Computed values

monoclinic zirconium(IV) oxide (space group P2_1/c), Ti–vacancy complex (Ti(Zr)–V(O)), charge 0, spin 1, on the O site with 3 Zr at a mean 2.09 Å, about C1 symmetry, nucleus: O with 4 Zr at 2.13 to 2.36 Å, 4.38 Å from the atom with the most spin by r2SCAN on HSE06 geometries => ¹⁷O quadrupole coupling constant -0.91 MHz, Voronoi spin population of the atom 0.052 electrons
amorphous oxide of In and Zn in the atomic ratio 5:1, O atom (bonded to 3 In and 1 Zn at 2.04 to 2.45 Å), defect-free, quenched sample 4 by LAK on r2SCAN geometries (remark: such values missed their lab check; a learned potential made the glass) => ¹⁷O quadrupole coupling C_Q (eQV_zz/h) 3.95 MHz
gaseous Co(OAc)2, name: bis(acetato)cobalt by G0W0@ωB97X-D3(BJ)//ωB97X-D3(BJ) (remark: not checked against measurements) => binding energy of the occupied level numbered 19 from the HOMO, degenerate sets counted once 16.3 eV, binding energy of the occupied level numbered 20 from the HOMO, degenerate sets counted once 16.4 eV, binding energy of the occupied level numbered 21 from the HOMO, degenerate sets counted once 16.6 eV, binding energy of the occupied level numbered 22 from the HOMO, degenerate sets counted once 16.8 eV, binding energy of the occupied level numbered 23 from the HOMO, degenerate sets counted once 16.9 eV, binding energy of the occupied level numbered 24 from the HOMO, degenerate sets counted once 18.6 eV
bare GaN(10-10), C atom (bonded to 3 H and N; one of 8 alike) of intact adsorbed Ti(NMe2)4, coverage 1.01 per nm² by r2SCAN+rVV10 (remark: partly dissociated, with a bond stretched by over 18%) => bond distance R(C–H) 1.10 angstrom, bond distance R(C–N) 1.47 angstrom, height above the topmost non-hydrogen atom of the adsorbate-free surface 2.3 angstrom
Si2N2O (space group Cmc21), vanadium (V, which isn't a vacancy) on Si's site, charge -1, spin 1, about C1 symmetry, nucleus: Si with 1 O at 1.63 Å and 3 N at 1.67 to 1.74 Å, 3.02 Å from the atom with the most spin by hybrid DFT (HSE06) (remark: the isotropic part lacks core polarization) => A_iso(²⁹Si) -11.6 MHz, A_dip(²⁹Si) (A∥ = A_iso + 2A_dip) -0.92 MHz
cubic yttrium sesquioxide (space group Ia-3), Ca–Si complex (Ca(Y)–Si(Y)), charge +1, C1 symmetry, local vibrational mode: the highest of 4, mainly a stretch of O-Si by DFT (r2SCAN) (remark: its lab check passed, but had no case like this) => vibrational frequency in the harmonic approximation 806 cm⁻¹, harmonic wavenumber for ²⁸Si → ³⁰Si isotopic substitution at the Si atom of the defect 794 cm⁻¹, harmonic frequency ω with an O atom 1.67 Å away from the defect's Si labeled as ¹⁸O instead of ¹⁶O 795 cm⁻¹
vacancy-compensated Sc-doped Pca2₁ ZrO2, Sc on 12.5% of cation sites and vacancies on 3.12% of O sites, (111) film at 0% biaxial strain, one quasi-random Zr28Sc4O62 cell by DFT-PBEsol (remark: not checked against measurements; the polar phase is strongly distorted) => unit-cell dimension a 5.219 angstrom, lattice parameter b 5.053 angstrom, c-axis lattice constant 5.096 angstrom
Mo3Al (space group Pm-3n), Mo-site Au (Au(Mo)) by RPBE on r2SCAN geometries (remark: not checked against measurements) => Au impurity formation energy, referenced to bulk Au and bulk Mo 1.73 eV
hafnium(IV) carbide (space group Fm-3m), vacancy-assisted Nb migration, on Hf's site, paired with a vacancy of Hf by optB86b-vdW on r2SCAN geometries (remark: not checked against measurements) => E_b(solute–vacancy), with E_b > 0 for attraction 0.23 eV
H-capped GaP(001)-2×2, reaction Mg(C5H5)2(g) + H* → MgC5H5* + C5H6(g) (exchange with a surface group; the molecule's C atom bonds to the surface group's H atom, and the rest of the molecule stays on the surface) at a surface P atom, one H on each dimer, 1.18 nm² cell by HSE06-D3(BJ)//r2SCAN+rVV10 (remark: not checked against measurements) => reaction energy from separated reactants to separated products -0.04 eV, product-complex energy relative to the separated reactants (products adsorbed, not yet desorbed) -0.38 eV, E_des of the gaseous product 0.33 eV
tetragonal (P42/nmc) ZrO2 with Nd on 6.25% of the cation sites and compensating vacancies on 1.56% of the O sites, clamped to the polar phase's (001) plane at 0% biaxial strain, in its own lowest orientation, one quasi-random Zr30Nd2O63 cell by r2SCAN+rVV10 => effective coordination number of Nd 7.8, average length of bonds to Nd 2.395 angstrom, effective coordination number of Zr 6.3, average length of bonds to Zr 2.144 angstrom, effective coordination number of O 3.2, average length of bonds to O 2.154 angstrom
amorphous In-Ga-Zn oxide (In:Ga:Zn = 2:1:2), O atom (bonded to 1 In, 1 Ga and 1 Zn; to 2 In, 1 Ga and 1 Zn without the defect; 3.19 Å from the defect) at an O vacancy (charge +2; the missing O was bonded to 2 In and 1 Zn; nearest metals In at 2.2 Å, In at 2.3 Å, Zn at 2.5 Å, Zn at 2.9 Å and Ga at 3.5 Å) by DFT (r2SCAN) (remark: not checked against measurements; a learned potential made the glass; without the cell's charged background, about 0.2 eV higher per unit of positive charge; with the core hole its sign may differ) => O 1s XPS binding energy shift (initial-state approximation) referenced to the mean of all O sites in the defect-free film -0.14 eV, initial-state ΔBE(O 1s) vs. the same atom without the defect 0.34 eV
amorphous multicomponent oxide with In, Ga and Zn cations in a mole ratio of 2:1:3, O atom (neighbours In at 2.00 Å (which has 6 O), In at 2.10 Å (6 O), In at 2.10 Å (5 O); 3.4 Å from the defect) at an O vacancy (charge 0; the missing O was bonded to 2 In and 2 Zn; nearest metals Zn at 1.6 Å, In at 1.7 Å, In at 2.4 Å, Zn at 2.4 Å and Zn at 3.7 Å), 1 eV broadening, energy scale calibrated to ZnO's measured peak by LAK with a full core hole on r2SCAN geometries (remark: such values missed their lab check; a learned potential made the glass) => photon energy at which the O K-edge absorption cross section first reaches 0.25 Mb 531.28 eV, center of gravity of the O K-edge absorption from 528 to 548 eV 538.28 eV, O K-edge XANES peak energy (peak 1 of 3) 532.8 eV, O K-edge photoabsorption peak location (no. 2 of 3) 537.5 eV, energy of the 3rd of 3 peaks in the O K-edge XAS spectrum 539.7 eV
interfacial Ag in the Ir(111)/Si3N4(0001) coincidence interface (beta polymorph of Si3N4), one solute atom per 1.60 nm², matched at 25:3 surface cells, rotated by 30°, Si3N4 strained by 3.2% and 3.2% by DFT (r2SCAN) (remark: this method missed its lab check; an idealized interface, with no sites tried inside the Si3N4; the fracture surfaces are metastable; includes a transfer of charge that parted faces wouldn't have) => change in ideal work of separation per segregant atom, Rice-Wang thermodynamic model, segregant on the Si3N4 fracture surface (negative if embrittling) 0.49 eV, ΔW_sep/A, solute on the Si3N4 fracture surface 0.05 J/m²
c-boron monophosphide, B-site Ba (Ba(B)) by DFT (r2SCAN) (remark: this charge state isn't settled) => nearest-neighbour distance d_NN of Ba (neighbour: P), charge +2 2.53 angstrom, off-center distance of the Ba dopant, charge state +2 0.55 angstrom
amorphous In2O3, one H2 molecule, at one cell's lowest site, centred 2.06 Å from the nearest atom of the undisturbed glass, closest contact H to O 1.80 Å by PBE0-D3(BJ) on r2SCAN+rVV10 geometries (remark: not checked against measurements; a learned potential made the glass; for the intact gas, which may also react with the glass) => incorporation energy relative to the isolated gas species (negative if bound) -0.04 eV